Computed values

Compound  Case  Theory  Remark  Result
Si(111) with one H bonded to every outermost Si atom  etch step H2O2(g) → OH (on its neighbour Si) + OH (on the site's own Si), with the surface's Si-Si (the named bond) parted, which frees SiF3(OH) (the first reaction of H2O2 near the Si-Si back bond of (*Si)SiF3; once the site has reacted with 2 HF), simulation cell with a 1.15 nm² cross-section parallel to the surface  rev-vdW-DF2//r2SCAN+rVV10  not checked against measurements  energy of adsorption before the reaction step (negative if bound) -0.25 eV; reaction energy referenced to the separated reactants -5.32 eV
α-cristobalite SiO2(101) with 4.9 F per nm²  etch step (*O)3SiF + ClF3(g) → (*O)2SiF2 + *OClF2 (ClF3 breaking the Si-O back bond), 1.63 nm² cell  rev-vdW-DF2//r2SCAN+rVV10  not checked against measurements  energy change on adsorption of the intact reactant (negative if bound) -0.29 eV